| Formula | Space group | experiment | Theory | Shear modulus [GPa] | Young's modulus [GPa] |
|---|---|---|---|---|---|
| VTiN | P4/nmm, no. 129 | - | r²SCAN | 140 | 351 |
| half-Heusler BiRhZr | - | - | r²SCAN | 57 | 150 |
| ZnMn2O4 | I41/amd | - | r2SCAN+U | 64 | 169 |
| In2RhNd | Cmcm, no. 63 | - | GGA-PBEsol | 31 | 83 |
| ordered K0.5Li0.5F | C2/c, no. 15 | - | r²SCAN | 16 | 43 |
| Th2C2As | C2/c | - | r²SCAN | 53 | 136 |
| Si2BP | I-42d, no. 122 | - | r2SCAN+rVV10 | 106 | 248 |
| La5Ir19P12 | P-62m | - | r²SCAN | 78 | 209 |
| layered LiMoO2 | R-3m | - | r2SCAN+rVV10 | 115 | 287 |
| Ir2Y2Ge | Immm, no. 71 | - | r²SCAN | 43 | 117 |
| AlIn2AsSe3 | Cm, no. 8 | - | r2SCAN+rVV10 | 19 | 47 |
| Al2ZnGeN4 | I-42m, no. 121 | - | r²SCAN | 117 | 294 |
| bridgmanite (magnesium metasilicate) | - | shear modulus 184.2 GPa (perovskite, 298 K, Voigt-Reuss-Hill average); MgSiO3 (phase not stated): Young's modulus 90 GPa (ceramic) | r2SCAN+U | 177 | 432 |
| Ti4CaSr3O12 | Pm, no. 6 | - | GGA-PBEsol | 83 | 212 |
| Sr2Bi2Se5 | P-3m1 | - | r2SCAN+rVV10 | 23 | 58 |
| V2Bi4O11 | P2_1/c, no. 14 | - | r2SCAN+U | 36 | 88 |